DFT results

BaCaZn2Ge2 in P-3m1 by DFT (PBEsol) -> elastic constant C33 47.08 GPa, elastic constant C44 38.63 GPa, ν_VRH 0.211, polycrystalline P-wave velocity 4.216 km s⁻¹, transverse sound velocity vt of the polycrystalline aggregate 2.550 km s⁻¹, Debye temperature from elastic wave velocities 293.0 K